Crystal, Space group, System, Method, Result
Pb3Zn2Te5, I-4m2, -, DFT-r2SCAN, hole mass (harmonic mean over directions) 0.417 m_e
AgBaSeF, P4/nmm, uniaxial strain ∥ [100]: +3%, PET-OMAD-S+D3(BJ) (machine-learned potential), "energy relative to the unstrained cell 4.038 meV/atom; uniaxial stress, positive in tension 2.096 GPa"
tetragonal zirconium oxysulfide, P4/nmm, -, DFT-r2SCAN, calculated smallest direct gap 1.188 eV
In4PAsSb2, P3m1, -, DFT-r2SCAN, volume 31.1 Å³/atom